Computed values

HSE06 gives FeNiAl2 (P4/mmm) a density of states within about 0.4 eV of the Fermi level of 0.253 states/eV per atom.

HSE03 gives Ti2RhPtCu2Al2 (P-4m2) a density of states within about 0.4 eV of the Fermi level of 0.454 states/eV per atom.

r²SCAN gives the point defect V_Cr^0 in Hf2CrIn (P4/mmm) (32-atom cell) a density of states within about 0.4 eV of the Fermi level of 0.660 states/eV per atom.

HSE06 predicts that the point defect V_Nb^0 in Nb2Al (I4/mcm) (24-atom cell) has a density of states within about 0.4 eV of the Fermi level of 0.536 states/eV per atom.

LDA gives the point defect V_Pt^0 (3-fold site) in Ca3Pt4Si2 (C2/m) (27-atom cell) a density of states within about 0.4 eV of the Fermi level of 0.492 states/eV per atom.

GAM gives Pd2Si (P31m) a density of states within about 0.4 eV of the Fermi level of 0.221 states/eV per atom.

MVS predicts that Ta2Ru3Co3 (P4mm) has a density of states within about 0.4 eV of the Fermi level of 1.125 states/eV per atom.

MS-B86bl predicts that VCo8 (I4/mmm) (remark: doubtful) has a density of states within about 0.4 eV of the Fermi level of 0.717 states/eV per atom, a spin polarisation near the Fermi level of -53.55 % and a largest spin moment on one atom of 1.653 μB.

PBEsol gives Pb substituting for As in Y5As3 (P-31m) (1 in 18) a density of states within about 0.4 eV of the Fermi level of 0.721 states/eV per atom.

MS0 gives D024 TiPt3 (P63/mmc) a density of states within about 0.4 eV of the Fermi level of 0.475 states/eV per atom.

HSE06 gives the point defect Zn_Au (next to 1 Au, 1 In and 6 Sn) in Au2InSn3 (P-6m2) (1 in 12) a density of states within about 0.4 eV of the Fermi level of 0.388 states/eV per atom.

HISS predicts that RuIr3 (I4/mmm) has a density of states within about 0.4 eV of the Fermi level of 0.587 states/eV per atom.

optB88-vdW gives a neutral Ti vacancy (next to 8 Al and 4 Ti) in Ti5TaAl6 (Cmmm) (36-atom cell) a density of states within about 0.4 eV of the Fermi level of 0.805 states/eV per atom.

r²SCAN+SOC gives Cu2RhSe4 (P2/m) a density of states within about 0.4 eV of the Fermi level of 0.415 states/eV per atom.

LDA gives the point defect La_Hf in Hf4Co7Ge6 (Im-3m) (1 in 8) a density of states within about 0.4 eV of the Fermi level of 0.525 states/eV per atom.

r²SCAN+SOC gives Cl substituting for P in HfZrAsP (P63mc) (1 in 8) a density of states within about 0.4 eV of the Fermi level of 0.310 states/eV per atom.

r²SCAN predicts that the point defect La_i^0 in LaPd7 (Fm-3m) (32-atom cell) has a density of states within about 0.4 eV of the Fermi level of 0.577 states/eV per atom.

r²SCAN predicts that a neutral Ga vacancy (next to 1 Ga, 1 Ir and 7 Sc) in Sc3IrGa3 (C2/m) (42-atom cell) has a density of states within about 0.4 eV of the Fermi level of 0.630 states/eV per atom.

HISS+SOC gives the point defect Al_Ti in TiSi2 (P3212) (1 in 9) (remark: doubtful: the average over energy may be far from the value at the Fermi level itself, and can even change the other way) a density of states within about 0.4 eV of the Fermi level of 0.275 states/eV per atom.

PBEsol+SOC gives α-MoB2 (P6/mmm) a density of states within about 0.4 eV of the Fermi level of 0.497 states/eV per atom.

PBEsol predicts that the point defect Sb_P (site 1 of 2) in hexagonal ZrP (P63/mmc) (1 in 16) has a density of states within about 0.4 eV of the Fermi level of 0.327 states/eV per atom.

r²SCAN predicts that the point defect Cl_S (6-fold site) in Sc6ZrS8 (Fm-3m) (1 in 32) has a density of states within about 0.4 eV of the Fermi level of 0.496 states/eV per atom.

r²SCAN predicts that Sn substituting for Zn (site 1 of 3) in Ca2Zn4InGa3 (C222) (1 in 12) has a density of states within about 0.4 eV of the Fermi level of 0.283 states/eV per atom.

r²SCAN+D3(BJ)-ATM predicts that the point defect Pt_Mg^0 in Mg2PtPd3 (Cmmm) (36-atom cell) has a density of states within about 0.4 eV of the Fermi level of 0.525 states/eV per atom.